Task: estimate the r2SCAN+rVV10 result for the reaction N-[C4H8O]* + Hf(NMe2)4 → N-Hf(NMe2)3* + [C4H8O]NMe2* (Hf(NMe2)4 = tetrakis(dimethylamido)hafnium) at a full inhibitor layer of butanal (bound by butanal → C4H8O*; 0.9 per nm²) on non-crystalline Si₃N₄ with 4.3 surface NH₂ and 4.3 surface NH per square nanometer (1.16 nm² of surface per supercell) (remark: not checked against measurements; its edge-sharing tetrahedra may be unusually reactive; one patch of a glass that a learned potential made; the slab has a lower form).
Answer: saddle-point energy relative to the isolated reactants 1.19 eV, reaction barrier from the adsorbed state 2.38 eV and reaction energy before product desorption, relative to the separated reactants -0.34 eV

Task: estimate the HSE06 (partly with r2SCAN force constants) + T-matrix and Boltzmann transport result for P on Si's site in zinc-blende GeSi (F-43m) (ordered model, charge +1, no free-carrier scattering, 1e20 defects/cm³) (remark: the same calculation in r2SCAN missed its lab check on dopants that give free carriers; the real, disordered material conducts heat much less well).
Answer: κ_L reduction at 300 K 9.2 % and extra thermal resistivity at T = 300 K 0.76 m K/kW

Q: What does CCSD(T)//ωB97X-D3(BJ) give for the gas-phase dissociative electron attachment e⁻ + MoO2ClBr → MoO2Cl⁻ + Br (remark: not checked against measurements; some of this molecule's thresholds have a large triples correction; a ground state's spin is unsure)?
A: The thermochemical threshold at 0 K is 1.17 eV.

Task: estimate the DD-RSH-CAM result for a tungsten interstitial defect (Wᵢ) in c-BP.
Answer: nearest-neighbor W-B distance (charge state +2) 2.07 angstrom, nearest-neighbor W-B distance (charge state +1) 2.05 angstrom and nearest-neighbor W-B distance (charge state 0) 2.07 angstrom

Q: What does r2SCAN-D4/SMD//B3LYP-D4 give for the formation of GeF(OH)₃ and Ge(OH)₄ from H₂O and Ge(OH)₃(OGeF(OH)₂) in an aqueous medium (1 M in pure H2O, no dissociation, no explicit solvent waters) (remark: checked against only a few measurements)?
A: The Δ_rG(25 °C) is -8.4 kJ mol⁻¹.

Q: What does LAK on r2SCAN geometries give for an In atom (bonded to 6 O; 3.52 Å from the defect) at an O vacancy (charge 0; the missing O was bonded to 1 In and 2 Ga; nearest metals Ga at 1.7 Å, In at 2.0 Å, Ga at 2.1 Å, Ga at 3.0 Å and Zn at 3.3 Å) in non-crystalline InGaZnO₄ formed by cooling at 270 kelvin per picosecond (remark: such values missed their lab check, which had only other elements; a learned potential made the glass)?
A: The ¹¹⁵In quadrupole coupling C_Q (eQV_zz/h) is 139 MHz.

Q: What does ωB97M-V//ωB97X-D3(BJ) give for the gas-phase dissociative electron attachment e⁻ + Mo(NtBu)(NMe2) → Mo(NMe2) + NtBu⁻ (remark: not checked against measurements)?
A: The thermochemical threshold at 0 K is 4.33 eV.

Q: What does PBE0-D3(BJ)/SMD//B3LYP-D4 with no outer waters give for complex formation in aqueous solution according to [Cu(NH₂OH)(H₂O)₃]⁺ + NH₂OH ⇄ [Cu(NH₂OH)₂(H₂O)]⁺ + 2 H₂O (ligand, in any protonation state: hydroxylamine) (remark: the same calculation in ωB97M-V/SMD missed its lab check; the method's mean absolute error on like measurements is 8.8 log units)?
A: The log₁₀ K_bind (25 °C) is 5.9.

Q: What does optB88-vdW//rev-vdW-DF2 give for N₂(ads) → 2 N(ads) on Ru(0001) covered with 9.8 NH nm⁻² (slab area 1.02 × 10⁻¹⁴ cm² per cell) (remark: the same calculation in rev-vdW-DF2 missed its lab check on clean surfaces' barriers; the barrier may be too high, as the path starts above the reactants' lowest state; the layer rearranges into a higher form than its reference, and a lower one may exist)?
A: The reverse barrier referenced to the products adsorbed separately is 2.00 eV, the saddle-point energy with respect to the gaseous reactant is 2.15 eV and the transition-state energy relative to that on the clean surface, both referenced to the gas phase is 1.33 eV.

Q: What does HSE06 on r2SCAN+rVV10 geometries give for a nonpolar o-phase (Pbcn) Hf₀.₅Zr₀.₅O₂ (010) film with 5 layers of metal ions and vacuum on both sides (clean slab, Hf and Zr on alternating planes, indexed to a 4.9 × 5.7 × 5.2 Å bulk cell) (remark: not checked against measurements; the k-mesh can miss a band edge)?
A: The IE (higher-E_vac face) is 7.97 eV, the ionization energy of the surface with the lower vacuum level is 7.75 eV, the electron affinity E_ea of the termination with the higher vacuum energy is 2.63 eV, the E_vac − E_CBM on the side where the vacuum level is lower is 2.40 eV and the calculated bandgap (counting any surface states) is 5.3 eV.

Task: estimate the r2SCAN+rVV10 result for a freestanding (10-10)-oriented film of wurtzite AlN (P63mc, 6 cation layers thick) (no adsorbates) (remark: not checked against measurements).
Answer: tensile (+) or compressive (−) surface stress along the cell's 3.10 Å axis -2.74 N/m, τ_⊥ (surface stress normal to the 3.10 Å cell edge, tension positive) -1.04 N/m and magnitude of the shear component of the surface stress along the 3.10 Å axis 0.00 N/m

Q: What does r2SCAN+rVV10 give for pseudomorphic V on Mg(0001) (1 monolayer)?
A: The Φ is 3.95 eV, the shortest distance between the first layer and substrate Mg atoms is 2.93 angstrom, the magnitude of the Hirshfeld spin moment per top-layer atom is 3.66 Bohr magnetons and the top-layer d-band center, ε_d − E_F is 1.05 eV.

Task: estimate the ωB97M-V without VV10//ωB97X-D3(BJ) result for gaseous TiCl(NH2) (name: amidochlorotitanium).
Answer: dipole moment μ 3.55 D

Task: estimate the rev-vdW-DF2 result for AlCl₃* on Al/Rh-terminated RhAl(110).
Answer: d_min(Al–Rh), adsorbate Al to surface Rh 2.44 angstrom, shortest Al_ads–Al_surf distance 2.96 angstrom, d_min(Cl–Rh), adsorbate Cl to surface Rh 2.56 angstrom, d_min(Cl–Al), adsorbate Cl to surface Al 2.46 angstrom and d_max(Al-Cl) within the adsorbate 2.31 angstrom

Q: What does r2SCAN + T-matrix and Boltzmann transport give for carbon-site tin (Sn_{C}) in 3C-SiC (F-43m) (charge state q = 0) (remark: this method missed its lab check; may not be converged in the phonon mesh)?
A: The defect density threshold for 10% suppression of κ_ph at T = 300 K is 1.6e+18 per cm³ and the defect density threshold for 50% suppression of κ_ph at T = 300 K is 4.2e+19 per cm³.

Q: What does r2SCAN+rVV10 give for a full inhibitor layer of acetic acid (bound by AcOH → C2H3O2* + ½ H2) on clean TiN (100) facet (5.6 molecules per nm² in a 1.78 nm² surface cell)?
A: The work function Φ is 2.81 eV.

Q: What does PBE0-D3(BJ)//ωB97X-D3(BJ) give for e + RhF₂(NH₂) → F + RhF(NH₂)+ + 2e (dissociative ionization, gas phase) (remark: not checked against measurements; a ground state's spin is unsure)?
A: The thermochemical threshold at 0 K is 12.46 eV.

Task: estimate the r2SCAN ΔSCF on r2SCAN+rVV10 geometries result for an N atom (bonded to O and N, and to 2 Mo of the surface) of intact adsorbed N2O on Mo(110), with half a layer of O in threefold hollows (2×1) (coverage 0.89 per nm²) (remark: not checked against measurements; at best metastable, as a reacted form is lower).
Answer: core-level N 1s binding-energy shift (relative to N bonded to N and O in gaseous N2O, after adding the adsorbate-free surface's work function) -7.00 eV, initial-state part of the N 1s shift (relative to N bonded to N and O in gaseous N2O, after adding the adsorbate-free surface's work function) -1.38 eV and final-state (screening) part of the N 1s shift (relative to N bonded to N and O in gaseous N2O, after adding the adsorbate-free surface's work function) -5.62 eV

Q: What does ωB97M(2)//PBE0-D3(BJ) give for the gas-phase reaction Al(iPr-amd)(CH3)2 → Al(CH3CH(CH2)NC(CH3)NCH(CH3)CH3)(CH3) + CH4 (iPr-amd: N,N'-diisopropylacetamidinate) (remark: not checked against measurements)?
A: The ΔH_rxn at 298 K is 132.2 kJ mol⁻¹.

Task: estimate the ωB97M(2)//PBE0-D3(BJ) result for the gas-phase reaction Fe(dmap)3 + H2O → Fe(OH)(dmap)2 + Hdmap (dmap: 1-dimethylamino-2-propoxo) (remark: not checked against measurements).
Answer: heat of reaction at 298 K (ΔH, negative if exothermic) 10.7 kJ mol⁻¹

Q: What does HSE06-D3(BJ)//r2SCAN+rVV10 give for the reaction SnCl4(g) + H* → SnCl3* + HCl(g) (exchange with a surface group; the two bonds swap partners) at a surface Si atom at a step's edge on Si(001)-(2×1)-H surface with SB steps (unrebonded) (slab model with a 4.73 nm² lateral cell) (remark: not checked against measurements)?
A: The energy barrier measured from the adsorbed state is 1.62 eV, the energy of the transition state above the separated reactants is 1.10 eV, the E_b,rev referenced to the adsorbed products is 1.68 eV and the overall energy barrier including desorption (largest rise from any state to a later one) is 1.62 eV.

Q: What does r2SCAN+rVV10 give for a Pca2_1 ZrO₂ (101) slab in vacuum (8 cation layers) (polar axis: c, biaxial strain: -3%, adsorbates: none, face labels: by as-cut polarization) (remark: not checked against measurements)?
A: The in-plane stress along the 4.91 Å cell edge in the bulk crystal at the same strain (tensile positive) is -12.82 GPa, the bulk in-plane stress normal to the 4.91 Å cell axis at the film's strain (negative if compressive) is -12.34 GPa and the absolute off-diagonal in-plane stress σ_xy of the equally strained bulk crystal (x ∥ 4.91 Å lattice vector) is 0.06 GPa.

Task: estimate the r2SCAN-D4//ωB97X-D3(BJ) result for the gas-phase reaction e + CH₂FCF₂ → CH₂FCF + F⁺ + 2e (parent molecule: 1,1,2-trifluoroethyl radical) (remark: not checked against measurements).
Answer: thermochemical threshold at 0 K 22.43 eV

Task: estimate the r2SCAN-D4//ωB97X-D3(BJ) result for the gas-phase dissociative ionization e⁻ + GeCl3(NHMe) → GeCl2(NHMe) + Cl⁺ + 2 e⁻ (remark: not checked against measurements).
Answer: thermochemical threshold at 0 K 16.72 eV

Q: What does DFT (r2SCAN) give for an O atom (bonded to 4 In; 3.36 Å from the defect) at interstitial H (charge -1; as a hydroxyl; nearest metals Zn at 2.4 Å, Ga at 2.9 Å, In at 2.9 Å, In at 2.9 Å and In at 3.0 Å) in amorphous In-Ga-Zn oxide (In:Ga:Zn = 2:1:1) (remark: not checked against measurements; a learned potential made the glass; it may ionize in a larger cell; metals trap two of the electrons, and in HSE06 such forms are almost never as stable as charge +1; without the cell's charged background, about 0.2 eV higher per unit of positive charge; with the core hole its sign may differ)?
A: The O 1s binding energy shift without final-state effects, relative to the O average in the defect-free film is -0.89 eV and the O 1s BE shift (initial state only, same atom, defective minus pristine) is -0.28 eV.

Q: What does scalar-relativistic LDA give for an isolated pair of neutral Pd and Ba atoms (lowest electronic state found, classical scattering by the repulsive part of the potential, by centre-of-mass energy) (remark: not checked against measurements)?
A: The transport cross section at 100 eV is 5.15 Å², the transport cross section at 300 eV is 3.47 Å², the transport cross section at 1000 eV is 2.01 Å² and the transport cross section at 3000 eV is 1.09 Å².

Task: estimate the ωB97M(2)//PBE0-D3(BJ) result for the gas-phase reaction Hf(nBu)(NMe2)3 → Hf(NMe2)3 + nBu (remark: not checked against measurements).
Answer: reaction enthalpy for bond cleavage at 298 K 322.6 kJ mol⁻¹

Task: estimate the rev-vdW-DF2 result for the reaction SiH* → H* + Si* on Ni/Si-terminated NiSi(010) (axes b < a < c) (remark: not checked against measurements).
Answer: energy change of the surface reaction, each species adsorbed on its own -0.10 eV

Task: estimate the PBE0-D3(BJ)//ωB97X-D3(BJ) result for the gas-phase reaction e + FeOCl → FeO + Cl⁺ + 2e (remark: not checked against measurements; a ground state's spin is unsure).
Answer: thermochemical threshold at 0 K 16.96 eV

Q: What does PBE0-D3(BJ)/SMD//B3LYP-D4 with no outer waters give for the aqueous conversion of [Ga(C4H3O6)(H2O)3] (octahedral, singlet, ligand bound by 1 alcohol O and 2 carboxyl O, protonated at alcohol O) to [Ga(C4H4O6)(OH)(H2O)2] (octahedral, singlet, ligand bound by 1 alcohol OH and 2 carboxyl O, protonated at alcohol O and coordinated alcohol O) (balanced by liquid water; ligand, in any protonation state: L-tartrate) (remark: not checked against measurements)?
A: The ΔG° at 25 °C is 7.6 kJ mol⁻¹.

Task: estimate the rev-vdW-DF2 result for CH₂NH* → CH₂N* + H* on C49 TiSi₂(021) (Si-terminated, a < c < b setting) (remark: this method missed its lab check).
Answer: saddle-point energy with respect to the gaseous reactant -1.06 eV

Task: estimate the ωB97M-V/SMD//B3LYP-D4 result for the second transition state in the aqueous cleavage of the Si-F bond of Si(OSiH3)2(OH)-F (a cluster model of fluorinated SiO2) by water (helped by HF) (3 further explicit waters, etchant at 1 mol/L, associative path; at this point: H transfer).
Answer: Wiberg bond index of the Si–F bond to the leaving group 0.48, IAO-derived charge of the silicon center 1.92 e and q_IAO(leaving F) -0.62 e